When a vacancy of Si next to interstitial H in diamond cubic Si in Fd-3m (charge 0, spin 1/2, about Cs symmetry, nucleus: Si with 4 Si at 2.35 to 2.36 Å, 5.89 Å from the atom with the most spin) is calculated with HSE06 hybrid DFT (remark: the isotropic part lacks core polarization), the isotropic ²⁹Si hyperfine coupling a is -12.0 MHz and the axial ²⁹Si hyperfine coupling b (A∥ = a + 2b) is -1.94 MHz.